amorphous InGaZnO4 of low density (4.75 g/cm³), In atom (bonded to 5 O at 2.00 to 2.27 Å), defect-free, quenched sample 5; HSE06 on r2SCAN geometries (remark: such values missed their lab check, which had only other elements; a learned potential made the glass); quadrupole coupling C_Q of ¹¹⁵In -337 MHz
a-In–Ga–Zn–O with cation ratio In:Ga:Zn = 2:1:1, In atom (bonded to 6 O; 2.81 Å from the defect) at interstitial H (charge +1; as a hydroxyl; nearest metals In at 2.5 Å, Ga at 2.7 Å, In at 2.7 Å, In at 2.8 Å and In at 3.1 Å); DFT (r2SCAN) (remark: such values missed their lab check, which had only other elements; a learned potential made the glass); quadrupole coupling C_Q of ¹¹⁵In -215 MHz; field-gradient asymmetry η 0.61